DFT results

HfZrBI2 (P3m1) by optB86b-vdW → V/N 23.5 Å3/atom